First-principles data

When an O vacancy with added OH near the interface of nitrided SiO2 on the polar faces of 4H-SiC (0.9 Å past interface 1 into nitrided amorphous SiO2 on the 4H-SiC(0001) Si face) is calculated with HSE06 (remark: one site in one model; a lower structure may be missing; not checked against measurements), the energy released on binding a free OH radical (positive if bound), charge +1 throughout is 6.32 eV, the energy released on binding a free OH radical (positive if bound), charge 0 throughout is 3.12 eV, the binding energy (positive if bound) relative to a free OH radical (Fermi level at the VBM of 4H-SiC) is 5.86 eV, the binding energy (positive if bound) relative to a free OH radical (Fermi level at mid-gap of 4H-SiC) is 4.79 eV and the binding energy (positive if bound) relative to a free OH radical (Fermi level at the CBM of 4H-SiC) is 3.39 eV.